Simulation summary

Compound	Space group	Case	Theory	Result	experimental value
La₃ScGe₃	#187	Ti at the Sc position (Ti_Sc), 1/4 substitution	r²SCAN	N(E) within ~0.4 eV of EF 0.493 states/eV per atom; spin polarisation of the electronic states near the Fermi level 17.99 %; total magnetization of the cell 2.151 μ_B; maximum local spin moment 1.197 μ_B	-
C15 CaPt₂	-	-	PBE+SOC	N(E) within ~0.4 eV of EF 0.569 states/eV per atom	-
TiHfNbC₃	#156	neutral interstitial C (Cᵢ), supercell of 24 atoms	GGA-PBE	N(E) within ~0.4 eV of EF 0.278 states/eV per atom	-
In₂NAs	#160	C at the N position (C_N), -2% biaxial strain in the (0001) plane (indexed on the ordered cell), 1 in 7	r²SCAN	N(E) within ~0.4 eV of EF 0.149 states/eV per atom	-
Ge3SiC	Cm	-	PBE+D3(BJ)	N(E) within ~0.4 eV of EF 0.074 states/eV per atom	-
WMoC2	Pmm2	Nb substituting for Mo, 12.5% Nb	r²SCAN	N(E) within ~0.4 eV of EF 0.211 states/eV per atom	-
TiMo₃N₄	#164	B at the N position (B_N) (next to 3 Mo and 3 Ti), 25% B doping, +2% biaxial strain in the (0001) plane	GGA-PBE	N(E) within ~0.4 eV of EF 0.482 states/eV per atom	-
LaPtIn	P-62m	Pb substituting for In, 11.1% Pb	GGA-PBEsol	N(E) within ~0.4 eV of EF 0.607 states/eV per atom	-
rock-salt zirconium carbide	-	-	GGA-PBE	N(E) within ~0.4 eV of EF 0.163 states/eV per atom; Hill shear modulus 161.9 GPa; E_VRH 391.1 GPa; elastic stiffness coefficient c11 458.8 GPa; elastic stiffness coefficient c12 105.5 GPa; elastic stiffness coefficient c44 152.7 GPa	shear modulus 166 GPa (polycrystal, 298 K), Young's modulus 410 GPa (cubic), C11 472 GPa (rock salt, single crystal), C12 98.7 GPa (single crystal, 298 K, carbon-deficient, ZrC0.89 to ZrC0.94), C44 159.3 GPa (cubic, single crystal, 298 K)
IrAl	#156	neutral Al vacancy (V_Al) (site 3 of 4), biaxially strained by -3% in the (0001) plane, cell of 32 atoms	r²SCAN	N(E) within ~0.4 eV of EF 0.510 states/eV per atom	-
PtCuAsS₂	#36	-	r²SCAN	N(E) within ~0.4 eV of EF 0.182 states/eV per atom	-
TaNb2WO8	Cmm2	-	GGA-PBE	N(E) within ~0.4 eV of EF 0.410 states/eV per atom	-